First-principles data

Compound & Space group & System & Method & Remark & Result \\
\hline
hexagonal Ru$_{5}$Al$_{3}$ & P$\bar{6}$m2, #187 & - & PBEsol+DMFT & - & largest lasting moment of a d shell in the paramagnet 0.118 μB; largest instantaneous moment of a d shell 1.591 μB; mass enhancement of the quasiparticles 1.157 \\
L12 MnPt$_{3}$ & Pm$\bar{3}$m, #221 & biaxially strained by -1.6% in the (110) plane & PBEsol+DMFT & - & largest lasting moment of a d shell in the paramagnet 3.917 μB; largest instantaneous moment of a d shell 4.029 μB \\
rhombohedral BaNi$_{3}$ & R$\bar{3}$m, #166 & - & PBEsol+DMFT & - & largest lasting moment of a d shell in the paramagnet 0.267 μB; largest instantaneous moment of a d shell 0.997 μB; mass enhancement of the quasiparticles 1.900 \\
cubic VIr$_{2}$Ga & Fm$\bar{3}$m, #225 & - & PBEsol+DMFT & - & largest lasting moment of a d shell in the paramagnet 1.468 μB; largest instantaneous moment of a d shell 2.197 μB; mass enhancement of the quasiparticles 1.894 \\
tetragonal VFe$_{2}$ZnN & P4/mmm, #123 & - & PBEsol+DMFT & not the ground state & largest lasting moment of a d shell in the paramagnet 1.292 μB; largest instantaneous moment of a d shell 2.124 μB; mass enhancement of the quasiparticles 2.887 \\
antiperovskite Ni$_{3}$ZnC & - & - & PBEsol+DMFT & - & largest lasting moment of a d shell in the paramagnet 0.099 μB; largest instantaneous moment of a d shell 1.019 μB; mass enhancement of the quasiparticles 1.326 \\
tetragonal Zr$_{2}$Ni$_{2}$AlSb & I$\bar{4}$2d, #122 & - & PBEsol+DMFT & - & largest lasting moment of a d shell in the paramagnet 0.000 μB; largest instantaneous moment of a d shell 1.008 μB \\
W2MnS4Se2 & P3m1 & - & PBEsol+DMFT & not the ground state & largest lasting moment of a d shell in the paramagnet 2.252 μB; largest instantaneous moment of a d shell 2.808 μB \\
tetragonal La$_{2}$MnO$_{4}$ & I4/mmm, #139 & - & PBEsol+DMFT & not the ground state & largest lasting moment of a d shell in the paramagnet 4.746 μB; largest instantaneous moment of a d shell 4.773 μB \\
MgTi2B6 & P6/mmm & on the lattice of MgSc2B6 & PBEsol+DMFT & - & largest lasting moment of a d shell in the paramagnet 0.086 μB; largest instantaneous moment of a d shell 1.553 μB; mass enhancement of the quasiparticles 1.104 \\
rhombohedral Ir$_{2}$NiAg$_{2}$ & R$\bar{3}$m, #166 & - & PBEsol+DMFT & - & largest lasting moment of a d shell in the paramagnet 0.450 μB; largest instantaneous moment of a d shell 1.025 μB; mass enhancement of the quasiparticles 1.673 \\
monoclinic Mg$_{2}$RhAl$_{2}$In & C2/m, #12 & - & PBEsol+DMFT & - & largest lasting moment of a d shell in the paramagnet 0.000 μB; largest instantaneous moment of a d shell 1.056 μB; mass enhancement of the quasiparticles 1.026 \\
tetragonal TiNb$_{2}$Mn$_{3}$ & P4/mmm, #123 & uniaxially strained by -1% along [100] & PBEsol+DMFT & - & largest lasting moment of a d shell in the paramagnet 0.254 μB; largest instantaneous moment of a d shell 1.879 μB; mass enhancement of the quasiparticles 1.349 \\
tetragonal RhNi$_{2}$Ag$_{3}$ & P4/mmm, #123 & - & PBEsol+DMFT & - & largest lasting moment of a d shell in the paramagnet 0.556 μB; largest instantaneous moment of a d shell 1.224 μB; mass enhancement of the quasiparticles 2.191 \\
hexagonal MnAu$_{5}$ & P$\bar{6}$2m, #189 & at 9 GPa & PBEsol+DMFT & - & largest lasting moment of a d shell in the paramagnet 3.851 μB; largest instantaneous moment of a d shell 3.935 μB \\
tetragonal Mn$_{4}$Pd$_{3}$Ni & P4/mmm, #123 & - & PBEsol+DMFT & - & largest lasting moment of a d shell in the paramagnet 3.978 μB; largest instantaneous moment of a d shell 4.058 μB \\
WTi2S2Se4 & Cm & - & PBEsol+DMFT & - & largest lasting moment of a d shell in the paramagnet 0.102 μB; largest instantaneous moment of a d shell 1.498 μB; mass enhancement of the quasiparticles 1.052 \\
orthorhombic NbW & Cmme, #67 & - & PBEsol+DMFT & - & largest lasting moment of a d shell in the paramagnet 0.093 μB; largest instantaneous moment of a d shell 1.724 μB; mass enhancement of the quasiparticles 1.054 \\
monoclinic TiSn$_{2}$Se$_{6}$ & C2/m, #12 & - & PBEsol+DMFT & - & largest lasting moment of a d shell in the paramagnet 0.052 μB; largest instantaneous moment of a d shell 1.427 μB \\
SrPdF6 & Fm-3m & - & PBEsol+DMFT & - & largest lasting moment of a d shell in the paramagnet 0.146 μB; largest instantaneous moment of a d shell 0.999 μB \\
trigonal PbRu$_{2}$O$_{6}$ & P$\bar{3}$1m, #162 & same cell size and shape as PbMn$_{2}$O$_{6}$ & PBEsol+DMFT & - & largest lasting moment of a d shell in the paramagnet 1.128 μB; largest instantaneous moment of a d shell 1.847 μB; mass enhancement of the quasiparticles 2.403 \\
CaCuO2 & P4/mmm & - & PBEsol+DMFT & - & largest lasting moment of a d shell in the paramagnet 0.240 μB; largest instantaneous moment of a d shell 0.793 μB; mass enhancement of the quasiparticles 2.098 \\
orthorhombic MnFe$_{3}$Co$_{2}$Ni$_{2}$ & C222, #21 & - & PBEsol+DMFT & - & largest lasting moment of a d shell in the paramagnet 1.999 μB; largest instantaneous moment of a d shell 2.743 μB; mass enhancement of the quasiparticles 3.015 \\
orthorhombic Y$_{2}$RhCdAl$_{4}$ & Amm2, #38 & - & PBEsol+DMFT & - & largest lasting moment of a d shell in the paramagnet 0.036 μB; largest instantaneous moment of a d shell 1.152 μB; mass enhancement of the quasiparticles 1.010 \\